Compound	Space group	Theory	Result
SnScCsF$_6$	P3	DFT-r2SCAN	theoretical smallest direct band-gap energy E$_g$,dir 5.26 eV; theoretical E$_g$ (with SOC) 5.08 eV
Sr3AuSi2	Pnma	DFT-r2SCAN	Sr 4d projected DOS at the Fermi level (states/eV per Sr atom) 0.29; Au 5d projected DOS at the Fermi level (states/eV per Au atom) 0.18; Si 3p projected DOS at the Fermi level (states/eV per Si atom) 0.88
La6Pd5Ag	Immm	DFT-r2SCAN	closest La–Pd contact distance 3.07 angstrom; closest La–Ag contact distance 3.23 angstrom
CdTlAsBr$_6$	P312	r2SCAN+rVV10	energy separation between the two highest valence bands 0.74 eV
Au$_4$Hf	I4/m	DFT-r2SCAN	interband imaginary permittivity ε″ at 3 eV 18; interband imaginary permittivity ε″ at 5 eV 8.9
BePd$_6$Sb$_2$	P$\bar{6}$2m	DFT-r2SCAN	real relative permittivity (n² − k²) at 633 nm 0.07; imaginary part of the relative permittivity at 633 nm 17
Ca4PtN	C2/c	DFT-r2SCAN	ω$_p$ 2.33 eV; Fermi-surface rms average of v$_F$ 3.56 ×10⁵ m/s; figure of merit ρ$_{0λ}$ 34.9 ×10⁻¹⁶ Ω m²; ħω_p,min 1.38 eV; maximum plasma frequency 3.11 eV; ρ$_{0λ}$ along the best axis 21.3 ×10⁻¹⁶ Ω m²
GaInZnTe$_2$S$_2$	C2	r2SCAN+rVV10	sulfur 3p occupation number per atom 4.8; VBM-referenced center of mass of the occupied S 3p partial DOS -3.04 eV
Ni$_7$Co$_4$Fe	P$\bar{1}$	DFT-r2SCAN	net magnetization 1.3 μB/atom
Co2Al9	P21/c	DFT-r2SCAN	main component V$_{zz}$ of the EFG tensor at Co 1.33 ×10²¹ V/m²; asymmetry parameter of the electric field gradient at Co 0.87; abs(C$_Q$) for Co 13.5 MHz; highest nuclear quadrupole resonance frequency of cobalt 2.65 MHz
WSc$_2$O$_6$	P4$_2$/mnm	DFT-r2SCAN	shear modulus of elasticity 94.1 GPa; tensile modulus 244 GPa; Poisson's ratio ν 0.30; density 5.82 g cm⁻³; bulk modulus (K) 199 GPa; universal anisotropic index 1.6
Na3In3TeS8	R-3m	DFT-r2SCAN	energy separation between the two highest valence bands 0.81 eV
PdAgCsF$_6$	P312	DFT-r2SCAN	mean net atomic charge of Cs from Bader analysis 0.96 e; mean net atomic charge of Ag from Bader analysis 0.84 e; mean net atomic charge of Pd from Bader analysis 1.87 e; mean net atomic charge of F from Bader analysis -0.61 e
GaAuY	Imm2	DFT-r2SCAN	N(E$_F$) including spin-orbit coupling 0.30 per eV per atom
Ga$_3$Ni$_4$Y$_2$Si	P$\bar{4}$m2	DFT-r2SCAN	main component V$_{zz}$ of the EFG tensor at Y 2.56 ×10²¹ V/m²; asymmetry parameter of the electric field gradient at Y 0.36; main component V$_{zz}$ of the EFG tensor at Si -2.00 ×10²¹ V/m²; asymmetry parameter of the electric field gradient at Si 0.00
MgZnSnF6	P312	DFT-r2SCAN	fluorine 2p occupation number per atom 5.7; VBM-referenced center of mass of the occupied F 2p partial DOS -4.18 eV
Ca4RhZn3	Pmm2	DFT-r2SCAN	reflectance (λ = 450 nm) 55 %; reflectance (λ = 550 nm) 61 %; reflectance (λ = 633 nm) 65 %; reflectance (λ = 650 nm) 65 %
In$_3$Au$_4$Si	Pmm2	DFT-r2SCAN	ω$_p$ 6.28 eV; Fermi-surface rms average of v$_F$ 10.1 ×10⁵ m/s; figure of merit ρ$_{0λ}$ 13.1 ×10⁻¹⁶ Ω m²; ħω_p,min 5.08 eV; maximum plasma frequency 6.82 eV; ρ$_{0λ}$ along the best axis 11.2 ×10⁻¹⁶ Ω m²
Bi$_6$Ca$_8$Sr	R$\bar{3}$	r2SCAN+rVV10	mean net atomic charge of Sr from Bader analysis 1.39 e; mean net atomic charge of Ca from Bader analysis 1.39 e; mean net atomic charge of Bi from Bader analysis -2.08 e
AuLaSrTeSe$_2$	Cmcm	r2SCAN+rVV10	theoretical SOC-corrected minimum direct gap 1.35 eV
Na2In(CO3)(PO4)	P21/m	DFT-r2SCAN	mean net atomic charge of Na from Bader analysis 0.90 e; mean net atomic charge of In from Bader analysis 2.05 e; mean net atomic charge of C from Bader analysis 2.35 e; mean net atomic charge of P from Bader analysis 3.88 e; mean net atomic charge of O from Bader analysis -1.44 e
LaPbO	P4/nmm	DFT-HSE06	theoretical E$_g$ (with SOC) 0.00 eV
MoF$_3$ (molybdenum trifluoride)	R$\bar{3}$c	r2SCAN+U	molybdenum 4d occupation number per atom 3.8; VBM-referenced center of mass of the occupied Mo 4d partial DOS -2.27 eV; fluorine 2p occupation number per atom 5.6; VBM-referenced center of mass of the occupied F 2p partial DOS -4.47 eV
Sn$_3$IrS	C2/c	DFT-r2SCAN	iridium 5d occupation number per atom 8.1; VBM-referenced center of mass of the occupied Ir 5d partial DOS -3.33 eV; tin 5s occupation number per atom 1.6; VBM-referenced center of mass of the occupied Sn 5s partial DOS -7.40 eV; tin 5p occupation number per atom 2.3; VBM-referenced center of mass of the occupied Sn 5p partial DOS -3.71 eV